First-principles data

HSE06 ΔSCF on r2SCAN+rVV10 geometries predicts that a C atom (bonded to O, and to Al of the surface) of intact adsorbed CO on bare AlN(10-10) (coverage 1.08 per nm²) (remark: not checked against measurements; less sure, as electrons probably drifted into a level that the hole pulls down) has a ΔBE(C 1s) vs. C bonded to O in CO(g) of -3.14 eV.
r2SCAN predicts that N at the (10-11)[1-210] symmetric tilt boundary in hexagonal close-packed Ru (interstitial solute, 7.6×10¹⁴ atoms/cm²) has a closest N-Ru approach of 1.93 Å, a Bader-analysis charge state of the nitrogen solute (negative = electrons gained) of -1.03 e and a grain boundary expansion relative to the clean boundary, measured along the boundary normal of 0.44 Å.
HSE06 (relaxed in HSE06) gives N on O's site in amorphous In-Zn oxide (In:Zn = 1:5) (remark: a learned potential made the glass; not checked against measurements, and a related check on crystals missed) a standard deviation over sites of the effective correlation energy U of 0.31 eV.
r2SCAN with spin–orbit coupling predicts that the palladium phosphide Pd15P2 (R-3) (at the r2SCAN equilibrium geometry) has a ρ₀λ product along a (constant mean free path approximation) of 22.3 ×10⁻¹⁶ Ω m², a ρ₀λ product along c (constant mean free path approximation) of 23.9 ×10⁻¹⁶ Ω m² and a ρ_0λ from the directionally averaged conductivity in the constant-mean-free-path approximation of 22.9 ×10⁻¹⁶ Ω m².
scalar-relativistic PBE0 gives the Mn + Kr system (two neutral atoms in free space) (lowest-energy state found, with respect to the isolated atoms) (remark: not checked against measurements) an E_int at R = 0.25 Å of 9365.1 eV, an E_int at R = 0.3 Å of 6166.7 eV, an E_int at R = 0.35 Å of 4184.7 eV, an E_int at R = 0.4 Å of 2851.8 eV, an E_int at R = 0.45 Å of 2016.2 eV and an E_int at R = 0.5 Å of 1476.2 eV.
HSE06 predicts that interstitial Mo in monoclinic HfO2 (P21/c) (in the lowest form on its migration path) (remark: a rival form or path lies close; not checked against measurements) has a relaxation volume in charge state +2 with the Fermi level at the valence band maximum of 8.2 Å^3 and a relaxation volume in charge state +2 with the Fermi level at the conduction band minimum of 8.3 Å^3.
DD-RSH-CAM predicts that the Y_C defect in 4H-SiC (2a site, CN = 4 (Si), d_avg = 1.89 Å) (remark: a further charge may be stable; this method missed its lab check) has a lowest stable charge state of -1 e.
r2SCAN predicts that Cd_Cu at the unstable stacking fault along the 1/6[11-2] slip path on (111) in Cu (Fm-3m) has a net atomic charge of Cd from Bader analysis, site nearest the fault plane of 0.19 e, a distance between cadmium and its closest atom, for Cd on the site nearest the fault plane of 2.565 Å, a Bader charge on Cd in the bulk-like region far from the fault of 0.19 e, a distance between Cd and its closest neighboring atom, far from the fault of 2.598 Å and a relaxation volume far from the fault of 8.4 Å^3.
LDA gives a 5-layer stack of BN in Ab Bc Ca Bc Cb stacking (sites lettered from the bottom, anions in capitals) (remark: not checked against measurements) a cell parameter a (kept at the isolated-layer value) of 2.489 Å, an electrostatic potential step Δφ across the slab (vacuum above minus below) of 147.7 mV and a 2D electric polarization along the upward surface normal of 1.308 pC/m.
RPBE//rev-vdW-DF2 gives the reaction Mo(Cp)* → Mo* + (Cp)* on Mo(110) precovered with 10.7 O per nm² (supercell area of 1.12 nm²) (remark: the layer has a lower arrangement that the search missed; the saddle has no imaginary mode on a rigid slab; the layer rearranges into a higher form than its reference, and a lower one may exist; DFT didn't follow the whole path) a barrier height from the adsorbed reactant to the transition state of 3.49 eV.
rev-vdW-DF2 gives an adlayer of Me-amd on Si-terminated NiSi2(111) (1.54 nm² cell, Me-amd: N,N'-dimethylacetamidinate) (remark: at best metastable in rev-vdW-DF2; a forced packing, past saturation) a φ (coverage 4.6 nm⁻²) of 2.21 eV and an average net Bader charge on each adsorbate at 4.6 nm^-2 of -0.89 e.
HSE06 at r2SCAN's lattice gives Mg_Si–C_Si in β-Si3N4 (P63/m) (charge -2, C1 symmetry, local vibrational mode: the highest of 3 found about its light atoms, mainly a stretch of N-C) (remark: further local modes may be missing) a harmonic vibrational wavenumber of 1456 cm^-1.
r2SCAN predicts that an O atom (bonded to 3 Ga; 2.46 Å from the defect) at an O vacancy holding one H (charge +1; as H on metal; the missing O was bonded to 2 In and 2 Ga; nearest metals In at 2.2 Å, Ga at 2.4 Å, Ga at 2.4 Å, In at 2.8 Å and Ga at 3.4 Å) in a-In-Ga-O (cation ratio In:Ga = 1:1) (remark: such values missed their lab check; a learned potential made the glass) has a NQCC C_Q for ¹⁷O of 6.64 MHz and an asymmetry parameter of the nuclear quadrupole interaction of 0.51.
B3LYP-D4/C-PCM with no outer waters predicts that [Ni(C3H6NO3)(H2O)4]+ in water (octahedral, triplet, ligand bound by 1 amine N and 1 carboxyl O, protonated at alcohol O; ligand, in any protonation state: L-serinate) has a largest harmonic vibrational wave number ν̃ of 3829 cm^-1.
LAK on r2SCAN geometries gives an O atom (neighbours Zn at 1.98 Å (which has 4 O), Zn at 1.98 Å (5 O), Ga at 2.13 Å (5 O), In at 2.24 Å (5 O); 3.35 Å from the defect) at an O vacancy (charge +1; the missing O was bonded to 1 In, 1 Ga and 1 Zn; nearest metals Ga at 1.7 Å, In at 2.0 Å, Zn at 2.5 Å, Ga at 3.2 Å and Ga at 3.5 Å) in a-InGaZnO (In:Ga:Zn = 1:4:1) (remark: a learned potential made the glass; this form is never the stable one in HSE06) a s-orbital spin population in the atom's PAW sphere of 0.005 electrons and a spin-up minus spin-down p occupancy of the atom's PAW sphere of 0.064 electrons.
r2SCAN+rVV10//rev-vdW-DF2 predicts that the reaction CH3* → CH2* + H* on Ir(211) (remark: not checked against measurements) has a Δ_rE for separately adsorbed species of -0.48 eV.